Simulation summary

CdSn3O4 (P4mm), on the lattice of MgSn3O4 by rev-vdW-DF2 (remark: doubtful: the gap is so narrow that the bands may be inverted) -> hole conductivity effective mass (directional harmonic mean) 0.746 mₑ
Cu$_2$ScAlO$_4$ (#164) by r2SCAN meta-GGA (remark: doubtful) -> hole conductivity effective mass (directional harmonic mean) 2.207 mₑ
Al$_3$B$_4$N$_7$ (#8) by DFT-LDA -> hole conductivity effective mass (directional harmonic mean) 1.296 mₑ
zinc blende Si$_{0.5}$Ge$_{0.5}$ (#216) by optB88-vdW -> hole conductivity effective mass (directional harmonic mean) 0.139 mₑ, Hill shear modulus 56.74 GPa, Young's modulus E in the Hill approximation 134.7 GPa, elastic constant C$_{11}$ 129.2 GPa, elastic constant C$_{12}$ 42.84 GPa
ordered In$_{0.5}$Ga$_{0.5}$Se (#156), +0.75% biaxial strain in the (0001) plane by optB88-vdW -> hole conductivity effective mass (directional harmonic mean) 0.161 mₑ
Cs$_2$PbSnCl$_6$ (#123), +1.8% shear strain between [110] and [001] by DFT (PBEsol) -> hole conductivity effective mass (directional harmonic mean) 0.117 mₑ, total energy per atom referenced to zero strain 0.170 meV per atom, stress in shear 0.090 GPa
MgZnSiGeO$_6$ (#146), +1% uniaxial strain along [0001], other dimensions held by RPBE (remark: doubtful) -> hole conductivity effective mass (directional harmonic mean) 2.250 mₑ
demicheleite-(Cl) (BiSCl) (#62), -4.5% uniaxial strain along [010], other dimensions held by PBEsol+D3(BJ) -> hole conductivity effective mass (directional harmonic mean) 0.600 mₑ